{"compound": "AlInN2", "space_group": "No. 156", "system": "uniaxial strain ∥ [0001]: +1.5%", "method": "mBJ", "calculated direct band gap [eV]": 1.401, "observed": "Al0.5In0.5N (alloy, wurtzite, P63mc): optical gap = 2.56 eV (film, sputtered on sapphire, degenerate n-type 10^20-10^21 cm-3, Burstein-Moss shifted)"}
{"compound": "Au2LuO6Sc", "space_group": "No. 10", "system": "lattice parameters set to ScGaAu2O6 values", "method": "r2SCAN", "calculated direct band gap [eV]": 1.193}
{"compound": "CdPbSSe", "space_group": "No. 186", "method": "LDA", "calculated direct band gap [eV]": 1.129}
{"compound": "MgSnO3 (magnesium metastannate)", "space_group": "No. 167", "method": "HSE06", "calculated direct band gap [eV]": 3.875}
{"compound": "Cs2CaCdP2", "space_group": "P-4m2", "method": "HSE06", "calculated direct band gap [eV]": 1.785}
{"compound": "AgBaNaPbSe4", "space_group": "No. 82", "method": "HISS", "calculated direct band gap [eV]": 1.685, "direction-averaged hole mass mh (harmonic mean) [m_e]": 0.981}
{"compound": "monoclinic aluminum orthoniobate", "system": "uniaxial strain ∥ [010]: -1.5%", "method": "HSE06", "calculated direct band gap [eV]": 5.434}
{"compound": "HgSb2Se2Cl2", "space_group": "C2/m", "system": "+0.8% biaxial strain in the (001) plane", "method": "r2SCAN", "calculated direct band gap [eV]": 1.245}
{"compound": "GaAl3As3Sb", "space_group": "Pmm2", "method": "MS1", "remark": "doubtful: the cell isn't fully relaxed", "calculated direct band gap [eV]": 1.275}
{"compound": "HgO6Si2Zn", "space_group": "No. 146", "method": "GW (G0W0 from r2SCAN)", "calculated direct band gap [eV]": 3.882}
{"compound": "Tl3SeCl", "space_group": "C2/m", "method": "HISS+SOC", "calculated direct band gap [eV]": 1.388}
{"compound": "InN6ScW2", "space_group": "No. 6", "system": "-3% equibiaxial strain in (100), other strain components zero", "method": "PBEsol", "calculated direct band gap [eV]": 1.435}
{"compound": "Cd3Hg2Te5", "space_group": "No. 160", "method": "PBEsol0", "calculated direct band gap [eV]": 1.109}
{"compound": "BiO8Sb3", "space_group": "No. 5", "method": "B3LYP", "calculated direct band gap [eV]": 4.324}
{"compound": "Ga4PAsSb2", "space_group": "Pmm2", "method": "HSE06", "calculated direct band gap [eV]": 1.012}
{"compound": "Ga7PSb6", "space_group": "No. 119", "method": "HSEsol", "calculated direct band gap [eV]": 0.717}
{"compound": "CsLi2F3", "space_group": "I4/mmm", "method": "r2SCAN", "calculated direct band gap [eV]": 8.464}
{"compound": "Mg4Zn3O7", "space_group": "I4/mmm", "method": "revPBE0", "calculated direct band gap [eV]": 5.310}
{"compound": "K2PdSe2", "space_group": "No. 71", "method": "evGW0@r2SCAN", "calculated direct band gap [eV]": 2.991}
{"compound": "Br6Rb3Y", "space_group": "No. 148", "system": "lattice parameters set to Rb3ScBr6 values", "method": "r2SCAN", "calculated direct band gap [eV]": 5.025}
{"compound": "cubic hafnium(IV) oxide", "space_group": "No. 225", "method": "r2SCANh", "calculated direct band gap [eV]": 5.167, "observed": "HfO2 (phase not stated): smallest direct gap = 5.9 eV"}
{"compound": "CsLaO2", "space_group": "No. 194", "method": "HSE06", "calculated direct band gap [eV]": 4.294}
{"compound": "Br6CsHgIn", "space_group": "No. 149", "method": "HSE06", "calculated direct band gap [eV]": 3.401}
{"compound": "CsH2SI", "space_group": "Pmma", "method": "DSH", "calculated direct band gap [eV]": 6.561}